First-principles data

We ran r2SCAN+rVV10 on a surface O atom (bonded to 3 Ru, and to Hf of the adsorbate; 0.5 Å above the adsorbate-free surface's top heavy atom) beside the adsorbed product of the step HfCl4 → HfCl3* + Cl* on 0.25 ML O(hcp)/Ru(0001)-(2×2) (coverage 0.99 per nm²) (remark: the product may have lower forms) and found that its O-Ru bond length (min) is 2.20 Å, its longest O–Ru bond is 2.49 Å and its d(O–Hf_ads) is 1.93 Å.